Simulation summary

Task: estimate the rev-vdW-DF2 result for the BHN(CH3)2/Mo(110) adsorption system.
Answer: shortest B-Mo distance (adsorbate B, surface Mo) 2.15 Å, shortest H-Mo distance (adsorbate H, surface Mo) 1.94 Å, shortest N-Mo distance (adsorbate N, surface Mo) 2.36 Å, intra-adsorbate B–H bond length 1.30 Å, intra-adsorbate B–N bond length 1.47 Å and intra-adsorbate N–C bond length 1.48 Å